Calculated properties

When the (0001) surface of beta-Ge3N4 [P63/m] (6.2 Å film) is calculated with PET-OMat-S (machine-learned potential), the surface energy is 1.88 J/m².

When a (10-10)-oriented Pb<sub>2</sub>SSe surface [No. 166] (4.9 Å slab) is calculated with PBEsol, the surface energy is 0.33 J/m².